DFT results

Compound, Case, Theory, Remark, Result
LaF3 (0001) surface, "ligand transfer F* + B(CH3)3 → CH3* + BF(CH3)2, which hands CH3 to a top La atom (originally bonded to 9 F), in-plane supercell area: 1.33 nm2", transition-state theory on rev-vdW-DF2//r²SCAN+rVV10, r2SCAN+rVV10 missed its lab check on barriers; a higher saddle may lie on the way; a lower path may exist; the barrier may be largely the molecule's release from another site; the products lie above the transition state; the saddle covers only a later part of the step, "log10 of the reaction rate per free site (s⁻¹) from the gas at 1 Torr and 150 °C -16.7; log10 of the reaction rate per free site (s⁻¹) from the gas at 1 Torr and 250 °C -13.4; log10 of the reaction rate per free site (s⁻¹) from the gas at 1 Torr and 350 °C -11.2; log10 of the unimolecular rate constant in s⁻¹ at 150 °C, adsorbed state to transition state -8.8; log10 of the unimolecular rate constant in s⁻¹ at 250 °C, adsorbed state to transition state -4.5; log10 of the unimolecular rate constant in s⁻¹ at 350 °C, adsorbed state to transition state -1.5"
clean Pt(111) surface, "etch step CF4(g) → CF3 (on 1 Pt) + F (on 1 Pt) (CF4 breaking its C-F bond), in-plane supercell area: 1.07 nm2", transition-state theory on rev-vdW-DF2//r²SCAN+rVV10, not checked against measurements; its electronic state is in doubt, "log10 of the reaction rate per free site (s⁻¹) from the gas at 1 Torr and 25 °C -36.1; log10 of the reaction rate per free site (s⁻¹) from the gas at 1 Torr and 250 °C -18.7; log10 of the reaction rate per free site (s⁻¹) from the gas at 1 Torr and 600 °C -9.3; log10 of the unimolecular rate constant in s⁻¹ at 25 °C, adsorbed state to transition state -28.2; log10 of the unimolecular rate constant in s⁻¹ at 250 °C, adsorbed state to transition state -10.3"
(100) surface of Si0.5Ge0.5 in the 2×1 reconstruction with one Cl at each end of every dimer, "etch step (*Ge)2GeCl2 + HCl(g) → (*Ge)GeCl3 + *GeH (HCl breaking the Ge-Ge back bond; once the site has reacted with 1 HCl), attack on the 2.46 Å bond of Ge, initial distances to Cl, Cl, Ge and Ge of 2.17, 2.18, 2.45 and 2.46 Å respectively, 1.22 nm² slab cell", transition-state theory on rev-vdW-DF2//r²SCAN+rVV10, r2SCAN+rVV10 missed its lab check on barriers; includes the strain of a crowded layer; one random arrangement of the alloy, log10 of the reaction rate per free site in s⁻¹ from the gas phase at 1 Torr and 25 °C -17.6; log10 of the reaction rate per free site in s⁻¹ from the gas phase at 1 Torr and 250 °C -8.9; log10 of the reaction rate per free site in s⁻¹ from the gas phase at 1 Torr and 600 °C -4.1; common logarithm of the rate coefficient in s⁻¹ for crossing the barrier from the adsorbed state at 25 °C -11.7; common logarithm of the rate coefficient in s⁻¹ for crossing the barrier from the adsorbed state at 250 °C -2.0
"α-quartz SiO2 (10-10) slab, vicinal silanol coverage 7.6 nm⁻²", "etch step (*O)SiF3 + H2O(g) → *OH + SiF3(OH)(g) (H2O breaking the last Si-O back bond; once the site has reacted with 2 HF), lateral cell size: 1.31 nm²", transition-state theory on rev-vdW-DF2//r²SCAN+rVV10, r2SCAN+rVV10 missed its lab check on barriers, log10 of the reaction rate per free site in s⁻¹ from the gas phase at 1 Torr and 25 °C -7.1; log10 of the reaction rate per free site in s⁻¹ from the gas phase at 1 Torr and 250 °C -3.6; log10 of the reaction rate per free site in s⁻¹ from the gas phase at 1 Torr and 600 °C -1.6; common logarithm of the rate coefficient in s⁻¹ for crossing the barrier from the adsorbed state at 25 °C -6.6; common logarithm of the rate coefficient in s⁻¹ for crossing the barrier from the adsorbed state at 250 °C 1.3; common logarithm of the rate coefficient in s⁻¹ for crossing the barrier from the adsorbed state at 600 °C 5.4